r2SCAN ΔSCF on r2SCAN+rVV10 geometries run on (0001)-oriented AlN with three-quarters of a monolayer of fluorine atoms, referenced to the topmost aluminum layer, surface Al atom (bonded to 3 N and F; 1.8 Å below the adsorbate-free surface's top heavy atom; one of 2 alike) beside intact adsorbed MeOH, coverage 1.00 per nm² (remark: its lab check passed, but had no case like this; the slab has an unscreened polarization field; the slab's own field lowers the top's lines by roughly 0.55 eV against the substrate's; a bond of the surface opens) finished: Al 2p3/2 CLS relative to the substrate component = 1.01 eV, initial-state contribution to the Al 2p3/2 core-level shift relative to the substrate peak = 0.73 eV
HSE06 ΔSCF on r2SCAN+rVV10 geometries run on F/a-Al2O3 at 7.2 F atoms nm⁻², surface Al atom (bonded to F and 4 O, and to Cl of the adsorbate; 1.9 Å below the adsorbate-free surface's top heavy atom) beside intact adsorbed SiHCl3, coverage 0.90 per nm² (remark: its lab check passed, but had no case like this; one small patch, and a learned potential made the glass; the surface is metastable, as it has a lower form; at best metastable, as a reacted form is lower) finished: Al 2p3/2 CLS relative to the substrate component = 0.73 eV